DFT results

| compound | symmetry | theory | index of refraction n at a wavelength of 589 nm accounting for electron-hole attraction |
|---|---|---|---|
| trigonal Tl2AgRhH6 | P-3m1 | G0W0+BSE | 2.812 |